Simulation summary

compound; case; functional; remark; result
InGaZnO4 quenched into the amorphous state at 3 K ps⁻¹; "O atom (neighbours Ga at 1.78 Å (which has 4 O), Zn at 2.02 Å (4 O), In at 2.18 Å (5 O); 2.22 Å from the defect) at an O vacancy (charge +2; the missing O was bonded to 2 In and 1 Ga; nearest metals In at 2.5 Å, In at 2.6 Å, Ga at 2.6 Å, Ga at 3.2 Å and Zn at 3.2 Å)"; LAK on r2SCAN geometries; "such values missed their lab check; a learned potential made the glass"; "¹⁷O quadrupole coupling C_Q (eQV_zz/h) 4.03 MHz; electric-field-gradient (EFG) asymmetry η 0.64"
amorphous multicomponent oxide with In, Ga and Zn cations in a mole ratio of 5:1:6; "O atom (bonded to 1 In and 3 Zn; 2.81 Å from the defect) at interstitial H (charge -1; as H on metal; nearest metals Zn at 1.9 Å, In at 2.0 Å, In at 2.2 Å, Zn at 3.2 Å and Ga at 3.3 Å)"; r²SCAN; "such values missed their lab check; a learned potential made the glass; usually not the lowest form at this charge; the sign means little, as η is near 1"; "¹⁷O quadrupole coupling C_Q (eQV_zz/h) 1.98 MHz; electric-field-gradient (EFG) asymmetry η 0.99"
amorphous In-Ga oxide (In:Ga = 3:1); "O atom (bonded to 2 In and 1 Ga; 3.00 Å from the defect) at an O vacancy holding one H (charge -1; as H on metal; the missing O was bonded to 4 In; nearest metals Ga at 1.6 Å, In at 2.2 Å, In at 2.3 Å, In at 2.6 Å and In at 3.7 Å)"; r²SCAN; "such values missed their lab check; a learned potential made the glass; it may ionize in a larger cell; metals trap two of the electrons, and in HSE06 such forms are almost never as stable as charge +1"; "¹⁷O quadrupole coupling C_Q (eQV_zz/h) 3.90 MHz; electric-field-gradient (EFG) asymmetry η 0.40"
amorphous In-Ga-Zn oxide (In:Ga:Zn = 4:2:3); "O atom (bonded to 2 In and 2 Zn; 3.44 Å from the defect) at an O vacancy (charge 0; the missing O was bonded to 1 In, 1 Ga and 1 Zn; nearest metals In at 1.4 Å, Zn at 1.9 Å, Zn at 2.7 Å, Ga at 3.1 Å and In at 3.4 Å)"; HSE06 on r2SCAN geometries; "such values missed their lab check; a learned potential made the glass"; ¹⁷O quadrupole coupling C_Q (eQV_zz/h) 1.42 MHz
Ga2O3 (amorphous); O atom (bonded to 3 Ga at 1.81 to 1.93 Å), pristine, quenched model 4; r²SCAN; "such values missed their lab check; a learned potential made the glass"; "¹⁷O quadrupole coupling C_Q (eQV_zz/h) 6.31 MHz; electric-field-gradient (EFG) asymmetry η 0.26"
amorphous multicomponent oxide with In, Ga and Zn cations in a mole ratio of 5:1:3; "O atom (bonded to 4 In; 3.46 Å from the defect) at interstitial H (charge -1; as a hydroxyl; nearest metals Zn at 2.4 Å, Zn at 2.4 Å, In at 2.7 Å, In at 2.7 Å and Ga at 2.7 Å)"; r²SCAN; "such values missed their lab check; a learned potential made the glass; it may ionize in a larger cell; metals trap two of the electrons, and in HSE06 such forms are almost never as stable as charge +1"; "¹⁷O quadrupole coupling C_Q (eQV_zz/h) 2.81 MHz; electric-field-gradient (EFG) asymmetry η 0.72"
amorphous In-Ga-Zn oxide (In:Ga:Zn = 2:2:1); O atom (bonded to 1 In, 1 Ga and 1 Zn at 1.83 to 2.13 Å), defect-free, quenched sample 5; HSE06 on r2SCAN geometries; "such values missed their lab check; a learned potential made the glass"; ¹⁷O quadrupole coupling C_Q (eQV_zz/h) 4.07 MHz
amorphous In-Ga-Zn oxide (In:Ga:Zn = 1:1:4); "O atom (bonded to 2 In and 2 Zn; 2.73 Å from the defect) at interstitial H (charge -1; as H on metal; nearest metals Zn at 1.6 Å, Zn at 2.0 Å, Zn at 2.5 Å, Zn at 2.7 Å and Zn at 3.1 Å)"; r²SCAN; "such values missed their lab check; a learned potential made the glass; usually not the lowest form at this charge"; "¹⁷O quadrupole coupling C_Q (eQV_zz/h) -2.13 MHz; electric-field-gradient (EFG) asymmetry η 0.53"
amorphous In-Ga-Zn oxide (In:Ga:Zn = 3:1:2); O atom (bonded to 2 In and 2 Zn at 1.90 to 2.24 Å), defect-free, quenched sample 2; r2SCAN with semicore states; "such values missed their lab check; a learned potential made the glass"; ¹⁷O quadrupole coupling C_Q (eQV_zz/h) -1.84 MHz
amorphous multicomponent oxide with In, Ga and Zn cations in a mole ratio of 1:3:2; O atom (bonded to 1 In, 1 Ga and 2 Zn at 1.89 to 2.25 Å), pristine, quenched model 7; HSE06 on r2SCAN geometries; "such values missed their lab check; a learned potential made the glass"; ¹⁷O quadrupole coupling C_Q (eQV_zz/h) 1.84 MHz
amorphous multicomponent oxide with In, Ga and Zn cations in a mole ratio of 10:1:1; "O atom (bonded to 2 In and 1 Zn; 3.66 Å from the defect) at an O vacancy (charge +2; the missing O was bonded to 3 In and 1 Zn; nearest metals Zn at 2.1 Å, In at 2.2 Å, In at 2.3 Å, In at 2.3 Å and Ga at 3.4 Å)"; LAK on r2SCAN geometries; "such values missed their lab check; a learned potential made the glass"; ¹⁷O quadrupole coupling C_Q (eQV_zz/h) 4.57 MHz
amorphous multicomponent oxide with In, Ga and Zn cations in a mole ratio of 2:1:1; O atom (bonded to 3 In at 2.07 to 2.12 Å), pristine, quenched model 3; HSE06 on r2SCAN geometries; "such values missed their lab check; a learned potential made the glass"; ¹⁷O quadrupole coupling C_Q (eQV_zz/h) 3.06 MHz